Computed values

Calculations on Si: silicon with 2 B and 1 N added, and 2 Si removed, in charge state −1, structure 55c22f with PBEsol yield a ΔE vs. initial structure of -0.03 eV.